DFT results

HSE06 run on LaSiGeTaO8 [#119] (remark: doubtful: it includes the strain energy of another functional's geometry) finished: mixing enthalpy with respect to I-4m2 LaSi2TaO8 and I-4m2 LaGe2TaO8 = 15.57 meV atom⁻¹